r2SCAN + Boltzmann transport with a constant mean free path predicts that Mg2Pd (space group Fd-3m) (r2SCAN structure) (remark: this method missed its lab check; the bands' parts of the mean Hall coefficient nearly cancel, so unequal scattering could change even its sign) has a n_H(295 K) from the magnitude of the mean Hall coefficient of 9.95 ×10²² cm⁻³ and a Hall mobility per nm of mean free path at 295 K of 0.379 cm² V⁻¹ s⁻¹.